DFT results

At the rev-vdW-DF2 level, ordered GaSe₀.₅S₀.₅ (space group #160) (-1% biaxial strain in the (0001) plane) shows a mean atomic volume of 22.9 Å³ per atom. At the r²SCAN+rVV10 level, FeAs2O (space group Pmc21) (-3.6% uniaxial strain along [100]) shows a net spin moment of 0.00 μB/atom. At the SevenNet-l3i5 (machine-learned potential) level, HfSi (space group P63/mmc) shows an E_form of -0.03 eV/atom. When HfSi (Pnma) is measured, the formation enthalpy is -34 kcal/mol, or -0.737 eV/atom (298 K, listed as formation energy). According to HSE06, MnAg₂AuS₄ (space group #121) (-0.5% biaxial strain in the (001) plane) has a calculated band gap of 0.00 eV.